Q: What does r2SCAN give for a neutral Ti-on-Mo antisite (Ti_Mo) in MoTi2ZrN2 in P2/m, #10 (relative to the pure elements, supercell of 24 atoms)?
A: The E_form is -1.30 eV.

Task: estimate the PBEsol result for a neutral missing Te atom (V_Te) (site 3 of 3) in Hg3MgTe4 in Pmn21, #31 (relative to the pure elements, supercell of 32 atoms).
Answer: E_form 1.54 eV

Task: estimate the r2SCAN result for a neutral missing Al atom (V_Al) (site 2 of 2) in AlAg2 in P-62m, #189 (in the aluminum-rich limit, using a cell of 27 atoms) (remark: doubtful).
Answer: E_form 0.35 eV

Task: estimate the r2SCAN+D3(BJ) result for a neutral missing Si atom (V_Si) in Y8Si3Te3Se in R-3m, #166 (relative to the pure elements, supercell of 30 atoms).
Answer: E_form 2.73 eV

Q: What does r2SCAN give for a neutral missing Ga atom (V_Ga) in AlGa2YN4 in Pmm2, #25 (relative to the pure elements, supercell of 32 atoms)?
A: The E_form is 6.48 eV.

Task: estimate the PBEsol result for a neutral missing Ga atom (V_Ga) (5-fold site) in Ga2Au2Sr in P4/nmm, #129 (relative to the pure elements, supercell of 30 atoms).
Answer: E_form 1.33 eV

Task: estimate the PBEsol result for a neutral Ca interstitial (Ca_i) in Cu2Pt3Ca in P6/mmm, #191 (relative to the pure elements, supercell of 36 atoms) (remark: doubtful).
Answer: E_form -0.18 eV

Q: What does SOGGA11 give for a neutral missing Pd atom (V_Pd) (site 7 of 7) in Pd13Pt3 in Amm2, #38 (in the platinum-rich limit, using a cell of 32 atoms) (remark: doubtful: it includes the strain energy of another functional's geometry)?
A: The E_form is 1.00 eV.

Q: What does SCAN+rVV10 give for a neutral Au vacancy (next to 4 Au, 3 Cu and 5 Pd) in Pd3Au4Cu in C2/m (32-atom cell, from the pure elements) (remark: doubtful: it includes the strain energy of another functional's geometry)?
A: The E_form is 1.62 eV.

Task: estimate the r2SCAN result for a neutral missing W atom (V_W) in Ni4PdW in F-43m, #216 (relative to the pure elements, supercell of 24 atoms).
Answer: E_form 2.83 eV

Task: estimate the PBEsol result for a neutral missing K atom (V_K) in ZnK2Po2 in Ibam, #72 (relative to the pure elements, supercell of 30 atoms).
Answer: E_form 2.62 eV

Task: estimate the rVV10 result for neutral H at an interstitial site (H_i) in PdF5 in C2/c, #15 (in the palladium-rich limit, using a cell of 36 atoms).
Answer: E_form -2.90 eV

Q: What does BEEF-vdW give for a neutral Cu-on-Fe antisite (Cu_Fe) in CuNi9Fe2 in P4/mmm, #123 (relative to the pure elements, supercell of 48 atoms) (remark: doubtful: it includes the strain energy of another functional's geometry)?
A: The E_form is 0.51 eV.

Q: What does N12 give for a neutral missing Pd atom (V_Pd) in Ga4PdSc in P21/m, #11 (relative to the pure elements, supercell of 24 atoms) (remark: doubtful: it includes the strain energy of another functional's geometry)?
A: The E_form is 1.82 eV.

Task: estimate the rMS-RPBEl result for a neutral missing Au atom (V_Au) in Ga2Au2HfLa in Amm2, #38 (relative to the pure elements, supercell of 24 atoms) (remark: doubtful: it includes the strain energy of another functional's geometry).
Answer: E_form 2.44 eV

Task: estimate the r2SCAN result for a neutral missing Cu atom (V_Cu) in ZnCuHf4 in P4/mcc, #124 (relative to the pure elements, supercell of 24 atoms).
Answer: E_form 1.43 eV